Simulation summary

formula; space group; functional; remark; result
tetragonal B4P2NSb; P-4m2; r²SCAN; -; lowest optical phonon at the zone centre (negative if imaginary) -278.4 cm⁻¹
cubic LaYAgZn; F-43m; GGA-PBEsol; without LO-TO splitting; highest zone-center phonon frequency 128 cm-1